DFT results

compound	space group	case	functional	remark	result
CoGa2	P4/mmm	(100)-oriented surface	PET-MAD, on structures that it relaxed and DFT didn't	on (100), nearest to Co	energy barrier for H2(ads) dissociation from a machine learning force field (MLFF), with structures optimised by the same model 0.02 eV; ETS for H2 dissociation (relaxed and evaluated with an ML potential) -0.09 eV; H2 dissociation final-state energy EFS (adjacent fragments, ML potential energies and geometries) -0.41 eV
YNiGe2	Cmcm	(131) surface	PET-MAD, on structures that it relaxed and DFT didn't	on (131), next to Ni	energy barrier for H2(ads) dissociation from a machine learning force field (MLFF), with structures optimised by the same model 0.30 eV; ETS for H2 dissociation (relaxed and evaluated with an ML potential) -0.26 eV
Mo4O7	P-1	(010) surface	PET-MAD, on structures that it relaxed and DFT didn't	on (010), next to Mo	energy barrier for H2(ads) dissociation from a machine learning force field (MLFF), with structures optimised by the same model 0.34 eV; ETS for H2 dissociation (relaxed and evaluated with an ML potential) -0.32 eV; H2 dissociation final-state energy EFS (adjacent fragments, ML potential energies and geometries) -0.41 eV
Ni18SiSb17	P-62m	(10-10)-oriented surface	PET-MAD, on structures that it relaxed and DFT didn't	on (10−10), next to Ni	energy barrier for H2(ads) dissociation from a machine learning force field (MLFF), with structures optimised by the same model 0.11 eV; ETS for H2 dissociation (relaxed and evaluated with an ML potential) -0.15 eV; H2 dissociation final-state energy EFS (adjacent fragments, ML potential energies and geometries) -0.95 eV